Computed values

| crystal | system | method | remark | result |
|---|---|---|---|---|
| SiO2(101) (α-cristobalite) with a surface hydroxyl density of 4.9 nm⁻² in the form of single silanols | etch step (*O)3Si(OH) + SF4(g) → (*O)3SiF + SF3(OH)(g) (SF4 replacing OH), cell area 1.63 nm² | r2SCAN+rVV10 | - | r(Si–F) for the newly formed bond, product 1.57 Å |
| amorphous Si3N4 slab bearing 4.3 NH2 and 4.3 NH per square nanometer of surface | etch step (*N)3Si(NH2) + HF(g) + H2O(g) → (*N)3SiF + H2O(g) + NH3(g) (HF replacing NH2, with H2O as the proton's relay), reacting Si initially has N nearest neighbors at 1.73, 1.73, 1.79 and 1.79 Å and loses its bond to the one at 1.73 Å, 1.16 nm² cell | r2SCAN+rVV10 | its edge-sharing tetrahedra may be unusually reactive; one patch of a glass that a learned potential made; one site of one small amorphous model; the surface is metastable, as it has a lower form | length of the new silicon–fluorine bond in the reaction product 1.60 Å |
| Si(100)-(2×1) bearing one H and one OH per dimer, with the OH groups lined up along one side of the row | etch step (*Si)2(*SiH)Si(OH) + HF(g) + HF(g) → (*Si)2SiF(OH) + *SiH2 + HF(g) (HF breaking the Si-Si dimer bond, with a second HF as the proton's relay), cell area 1.18 nm² | r2SCAN+rVV10 | - | r(Si–F) for the newly formed bond, product 1.61 Å; r(Si–H) for the newly formed bond, product 1.48 Å |